DFT results

ωB97X-D3(BJ) gives the TS of the protolysis VCl4(g) + CH3OH(g) → V(CH3O)Cl3(g) + HCl(g) (reaction path with spin multiplicity 2) an interatomic distance R(H-Cl) of the incipient bond of 1.50 Å and a Mayer bond order of the developing hydrogen–chlorine bond of 0.58. ωB97X-D3(BJ) gives the transition state for protolytic elimination of HCl from RhCl3 + HN(CH3)2 to form Rh(N(CH3)2)Cl2 in the gas phase (on the triplet potential energy surface) an interatomic distance R(H-Cl) of the incipient bond of 1.36 Å and a Mayer bond order of the developing hydrogen–chlorine bond of 0.79. ωB97X-D3(BJ) predicts that the gas-phase silylation TS for IrCl(CO)3 + SiH2Cl2 → Ir(SiHCl2)(CO)3 + HCl (spin multiplicity 1, reaction step 1/2) has a hydrogen–chlorine distance for the bond that the reaction forms of 2.94 Å and a H-Cl MBO (bond formed on reaction) of 0.00. ωB97X-D3(BJ) gives the protonolysis reaction RuCl4 + (CH3)2NNH2 → Ru(CH3N(CH3)NH)Cl3 + HCl in the gas phase a H-Cl bond length in the second product (bond formed by the reaction) of 1.28 Å and a Mayer bond order (MBO) of the newly formed H–Cl bond in the second product of 0.99. ωB97X-D3(BJ) gives the TS of the protolysis Zr(OH)3Cl(g) + H2O(g) → Zr(OH)4(g) + HCl(g) (on the S = 0 spin surface) an interatomic distance R(H-Cl) of the incipient bond of 1.40 Å and a Mayer bond order of the developing hydrogen–chlorine bond of 0.72. ωB97X-D3(BJ) gives the prereaction complex for gas-phase formation of WO2(OOH)Cl and HCl from WO2Cl2 and H2O2 by protonolysis (spin singlet) a hydrogen–chlorine distance for the bond that the reaction forms of 2.74 Å and a H-Cl MBO (bond formed on reaction) of 0.00. ωB97X-D3(BJ) predicts that the TS of the protolysis NbCl5(g) + CH3SH(g) → Nb(CH3S)Cl4(g) + HCl(g) (on the S = 0 spin surface) has an interatomic distance R(H-Cl) of the incipient bond of 1.46 Å and a Mayer bond order of the developing hydrogen–chlorine bond of 0.57. ωB97X-D3(BJ) gives the TS of the protolysis NbH2Cl3(g) + H2(g) → NbH3Cl2(g) + HCl(g) (on the S = 0 spin surface) an interatomic distance R(H-Cl) of the incipient bond of 1.37 Å and a Mayer bond order of the developing hydrogen–chlorine bond of 0.72. ωB97X-D3(BJ) predicts that the transition state of the gas-phase protolysis SiHCl2NH2 + NH3 → SiHCl(NH2)2 + HCl (singlet path) has an interatomic distance R(H-Cl) of the incipient bond of 1.66 Å and a Mayer bond order of the developing hydrogen–chlorine bond of 0.48. ωB97X-D3(BJ) gives the reactant complex of the gas-phase protolysis WO2Cl2 + CH3CH2OH → WO2(CH3CH2O)Cl + HCl (singlet) a hydrogen–chlorine distance for the bond that the reaction forms of 2.42 Å and a H-Cl MBO (bond formed on reaction) of 0.04.